Q: What does LDA give for HfTe2 [No. 164]?
A: The average DOS within approximately ±0.4 eV of the Fermi level is 0.290 states/eV per atom.

Task: estimate the r2SCAN result for the LaAgSb2 (100) surface [No. 129] (d_slab = 4.4 Å).
Answer: average DOS within approximately ±0.2 eV of the Fermi level 0.340 states/eV per atom

Task: estimate the PET-OMat-S (machine-learned potential) result for a neutral Pt vacancy in PtPd2 [I4/mmm] (27-atom cell, Pt-rich).
Answer: formation energy E_f 1.19 eV

Q: What does LDA give for a neutral missing C atom (site 3 of 3) in HfTaNbC3 [No. 44] (30-site supercell)?
A: The average DOS within approximately ±0.4 eV of the Fermi level is 0.284 states/eV per atom.

Task: estimate the r2SCAN result for In3GaP3As [No. 8] (remark: doubtful: it includes the strain energy of another functional's geometry).
Answer: ΔHf -0.39 eV per atom

Q: What does r2SCAN give for GaB5As6 [No. 8]?
A: The length of lattice vector a is 13.04 Å, the b is 3.457 Å and the unit-cell edge length c is 8.332 Å.

Q: What does r2SCAN give for a neutral missing Al atom (site 1 of 2) in LaYAl6 [No. 187] (48-site supercell)?
A: The average nearest-neighbor outward relaxation at the defect site is -0.013 Å and the maximum host-atom displacement is 0.115 Å.

Q: What does PBEsol give for the (11-20) surface of SnPbSSe [P3m1] (8.1 Å film) (remark: doubtful: the cells may differ in a second way, such as a distortion that only some of them made, so their differences needn't come from the stated change)?
A: The EA is 3.89 eV.

Q: What does r2SCAN give for a neutral missing As atom in In3P2As [No. 156] (24-site supercell)?
A: The average nearest-neighbor outward relaxation at the defect site is -0.164 Å and the maximum host-atom displacement is 0.320 Å.

Task: estimate the r2SCAN result for Ba2Sr2MoRuO8 [Amm2] (remark: doubtful: it includes the strain energy of another functional's geometry).
Answer: mixing energy relative to BaSrRuO4 and BaSrMoO4 in the I4mm structure -85.01 meV atom⁻¹

Task: estimate the LDA result for a neutral missing Se atom (site 2 of 3) in ZrSe3 [No. 11] (32-site supercell).
Answer: average DOS within approximately ±0.4 eV of the Fermi level 0.118 states/eV per atom

Task: estimate the PBEsol result for a (0001)-oriented slab of MgAl2 (~7 Å slab cut parallel to {111} of the cubic parent structure, with Tl occupying the outermost Al sites).
Answer: E_vac − EF 3.69 eV

Q: What does PBEsol+D3 give for In2GaSe2S [No. 8]?
A: The calculated minimum direct band gap is 0.570 eV.

Task: estimate the PBE result for In substituting for Si (next to 1 Nb, 5 Si, 1 Ta and 3 Ti) in TaNbTiSi6 [No. 3] (1/24 substitution).
Answer: length of lattice vector a 4.799 Å, b 6.648 Å, unit-cell edge length c 4.817 Å, mean dopant–neighbour distance over the 10 closest atoms 2.787 Å and lattice volume change on a per-atom basis 1.875 %

Task: estimate the PET-MAD-S 1.6 (machine-learned potential) result for Si8GeC7 [No. 6].
Answer: bulk modulus B0 167 GPa

Q: What does PBEsol give for the VW3 (010) surface [No. 65] (d_slab = 11.1 Å)?
A: The surface energy per unit area is 3.49 J/m2.

Task: estimate the MACE-MPA-0 (machine-learned potential) result for MnW3Co2Ni2 [No. 42].
Answer: mean atomic volume 12.7 Å³ per atom

Q: What does PBEsol give for Ga2ScInO6 [No. 146]?
A: The modulus of rigidity (Hill average) is 79.03 GPa, the Hill-averaged Young's modulus is 208.9 GPa, the maximum zone-centre vibrational frequency of the computational cell is 649.9 cm-1, the mixing energy relative to GaInO3 and GaScO3 in the R-3 structure is 4.619 meV atom⁻¹, the polycrystalline Poisson's ratio ν (Hill average) is 0.322 and the vL (polycrystal) is 7.061 km/s.

Q: What does PBEsol give for the (11-20) surface of GaAlAs2 [R3m] (8.0 Å film)?
A: The EA is 4.22 eV.

Task: estimate the PBE result for the 3C-SiC (110) surface [No. 216] (20.1 Å thick hydrogen-passivated film).
Answer: EA 3.51 eV

Q: What does r2SCAN give for the (100) surface of Na2TeO3 [Pma2] (5.3 Å film)?
A: The surface energy per unit area is 0.42 J/m2.

Task: estimate the PBEsol result for Sr2ZrTiO6 [No. 225].
Answer: mean atomic volume 12.9 Å³ per atom

Task: estimate the r2SCAN result for the (0001) surface of hcp Li [P63/mmc] (5.0 Å film).
Answer: surface energy per unit area 0.52 J/m2

Task: estimate the PET-MAD-S 1.6 (machine-learned potential) result for the Ga5P2As2Sb (010) surface [No. 8] (d_slab = 8.0 Å).
Answer: surface energy per unit area 0.67 J/m2